Computed values

Formula, Symmetry, System, Method, Remark, Result
L12 Ni3Pt, Pm-3m, "(111) surface plane, 8.3-Å-thick slab", PBEsol, -, surface energy 2.10 J/m2
HfPdNiAl, P-3m1, -, MACE-MPA-0 (machine-learned potential), without LO-TO splitting, top optical phonon 340 cm-1
AlB2P3, Pmm2, "substitutional Ge impurity at the Al site (Ge_Al), substituted fraction x = 1/8", r2SCAN, doubtful, substitution energy 1.51 eV
AlV2N, R-3m, -, r²SCAN-L, -, density of states within about 0.2 eV of the Fermi level 1.052 states/eV per atom; mean Fermi velocity 2.340 10⁵ m/s
SnPt2SrAs, P21/m, -, PBEsol, -, volume 21.0 Å³/atom
Cd12Gd3La, P-6m2, -, HSE06, doubtful: it includes the strain energy of another functional's geometry, energy of mixing from GdCd3 and LaCd3 in the P63/mmc structure 4.749 meV/atom
Al2CuCo2, I4/mmm, "neutral Cu vacancy (V_Cu), supercell size: 25 atoms", PBEsol, -, mean outward shift of the defect site's first shell of neighbours -0.017 Å; largest shift of a host atom 0.067 Å
La5Pb3S, P63/mcm, -, PBEsol, -, density of states within about 0.4 eV of the Fermi level 0.776 states/eV per atom
SnInY4C2, P-6m2, "(11-20) surface plane, 8.9-Å-thick slab", vdW-DF2, doubtful, density of states within about 0.2 eV of the Fermi level 0.597 states/eV per atom
ullmannite-type IrSbSe, P213, "(001) surface plane, 6.2-Å-thick slab", HSE06, -, electron affinity 4.30 eV
Zr2AuB2, Cmmm, "(110) surface, 6.1 Å film", optB88-vdW, -, density of states within about 0.2 eV of the Fermi level 0.648 states/eV per atom
Ga2CuSc, Cmcm, -, r2SCAN, -, lattice constant a 4.102 Å; lattice constant b 9.701 Å; lattice constant c 6.379 Å; density 6.488 g/cm³; mean distance to the nearest neighbour 2.574 Å; shortest distance between two atoms 2.502 Å
Ag3Na2CsP2, C2/m, -, r2SCAN, -, computed band gap 0.88 eV
Ga2Mg4N, I41/amd, "(110) surface plane, 4.5-Å-thick slab", PET-OMAD-S (machine-learned potential), -, surface energy 1.08 J/m2
RbLiCdS2, C2/m, "(010) surface, 4.2 Å film", r2SCAN, -, computed band gap 2.87 eV
ScInO3, R3m, -, LDA, -, computed smallest direct gap 2.114 eV
MoWTa2S8, Imm2, -, LDA, -, density of states within about 0.4 eV of the Fermi level 0.350 states/eV per atom
Sn5Ge9, Imm2, "substitutional In impurity at the Sn site (In_Sn) (site 3 of 5), substituted fraction x = 1/10", rev-vdW-DF2, -, density of states within about 0.4 eV of the Fermi level 0.179 states/eV per atom
Cd3Mg3S2Te4, P1, -, LDA, -, computed widest gap near the Fermi level 0.946 eV; computed gap between filled and empty levels 0.946 eV
Zn6HgCdSe8, P-42m, "neutral Cd self-interstitial (Cd_i), 32-atom cell, chemical potentials of the pure elements", PET-OMAD-S (machine-learned potential), -, defect formation energy 1.93 eV
Ga3IrHf2, R-3m, -, r2SCAN, -, density of states within about 0.4 eV of the Fermi level 0.531 states/eV per atom
Al3GaInP5, P1, "substitutional Ge impurity at the Al site (Ge_Al) (site 2 of 3), substituted fraction x = 1/12", r²SCAN+D3(BJ)-ATM, doubtful: it includes the strain energy of another functional's geometry, substitution energy 2.34 eV
MnLiSb, P4/nmm, "neutral H at an interstitial site (H_i), supercell size: 24 atoms", HISS, -, computed widest gap near the Fermi level 0.618 eV; computed gap between filled and empty levels 0.618 eV; net spin moment of the cell 1 μB; largest spin moment on one atom 4.598 μB
ZrTiN2, I41/amd, "(001) surface, 8.8 Å film", SCAN+rVV10, -, density of states within about 0.2 eV of the Fermi level 0.504 states/eV per atom
BiSm2O2, I4/mmm, "(101) surface plane, 3.8-Å-thick slab", PBEsol, -, mean distance to the nearest neighbour 2.397 Å; distance between the film's outermost nuclei 2.027 Å; shortest distance between two atoms 2.178 Å
Ti8Co2PdSb4, C2, "Hf substituting for Ti, 1 in 16", r2SCAN, -, density of states within about 0.4 eV of the Fermi level 0.846 states/eV per atom
AgCo2NiF8, -, "(010) film, about 10 Å thick (on the ordered crystal's own axes)", PBEsol, not the ground state, largest spin moment on one atom 2.833 μB
W4VTa3, P4/mmm, -, LDA, doubtful: it includes the strain energy of another functional's geometry, energy of formation -0.07 eV/atom
In3SeF7, -, "substitutional O impurity at the F site (O_F) (site 1 of 3) in a sheet, substituted fraction x = 1/21", r2SCAN, -, net spin moment of the cell 1 μB; largest spin moment on one atom 0.195 μB
GaPd2Y, Pnma, "(001) surface plane, 8.3-Å-thick slab", HISS, -, work function 3.74 eV
Cs2TeO2F4, C2/m, -, PBEsol, -, mean electron mass 0.86 m_e
A15 AuTa3, -, "substitutional Nb impurity at the Au site (Nb_Au), substituted fraction x = 1/8", LDA, doubtful: it includes the strain energy of another functional's geometry, substitution energy -0.30 eV